Crystal  System  Theory  Remark  Result
non-crystalline In₂O₃  reaction In-O + H2 → In-H + H-O of one molecule with one In-O bond, at one representative 2.24 Å In–O bond, attacked In coordinated by 6 O, leaving O by 4 In at 97°, 99° and 111° to that bond  r2SCAN on r2SCAN+rVV10 geometries  barely checked against measurements; a learned potential made the glass; probably about 0.2 eV too low, to judge by coupled cluster on molecules; the search is unsure in glasses with a metal; reducing the cations instead may be far more favourable  transition-state energy (relative to the free gas and the empty glass) 1.90 eV; activation barrier (from the molecule's lowest state beside the bond) 0.38 eV
hydroxyl-covered (0001) face of alpha-Al₂O₃ bearing 15.3 bridged OH groups per square nanometre  Fe atom (in C4FeO4; bonded to 4 C, and to O of the surface) of the adsorbed product of the step Fe(CO)5 → Fe(CO)4* + CO, adsorbed at a surface density of 0.73 × 10¹⁴ per cm²  r2SCAN ΔSCF on r2SCAN+rVV10 geometries  not checked against measurements; the product may have lower forms; less sure for a transition metal in a compound  initial-state part of the Fe 2p3/2 shift (relative to Fe bonded to 5 C in gaseous Fe(CO)5) -1.77 eV
amorphous InZnO_x (In/Zn = 2/1)  O atom (bonded to 3 In and 1 Zn; 3.18 Å from the defect) at two interstitial H from a split H2 (charge 0; as one H on metal and a hydroxyl; the metals nearest to either H are Zn at 1.6 Å, Zn at 2.4 Å, In at 2.5 Å, Zn at 2.6 Å and In at 2.7 Å)  DFT-r2SCAN  such values missed their lab check; a learned potential made the glass  quadrupole coupling C_Q of ¹⁷O 2.84 MHz; field-gradient asymmetry η 0.27
hydroxylated hexagonal La2O3(0001), with 10.0 OH per nm²  surface O atom (bonded to 5 La; 3.3 Å below the adsorbate-free surface's top heavy atom; one of 2 alike) beside reacted H2S (split into SH (on La) and H (on O)), coverage 0.83 per nm²  r2SCAN ΔSCF on r2SCAN+rVV10 geometries  its lab check passed, but had no case like this; one of several forms of this termination; the surface is metastable, as it has a lower form; the substrate's O line converged slowly; other products may be lower  initial-state part of the O 1s shift (relative to the substrate's own line) -0.10 eV